Simulation summary

We ran DFT (PBEsol) on rhombohedral Bi (uniaxial strain ε = +3% along [1-100]) (remark: doubtful: the cells may differ in a second way, such as a distortion that only some of them made, so their differences needn't come from the stated change) and found that its density of states within about 0.2 eV of the Fermi level is 0.071 states/eV per atom, its energy relative to the unstrained cell is 0.713 meV/atom and its uniaxial stress, positive in tension is -0.423 GPa. When VO in Pm-3m (fixed NbO cell) is calculated with r2SCAN+rVV10, the density of states within about 0.2 eV of the Fermi level is 0.666 states/eV per atom, the spin polarisation near the Fermi level is 59.25 % and the largest spin moment on one atom is 0.291 μB.